First-principles data

rocksalt MgO with 4 Y_Mg and 2 V_Mg per 16 f.u., lowest-energy config. found, stress = 0, SG C2, pseudocubic a ≤ b ≤ c by PBEsol on r2SCAN+rVV10 geometries (remark: this method missed its lab check) -> optical permittivity along a 3.60, optical permittivity along b 3.63, optical permittivity along c 3.63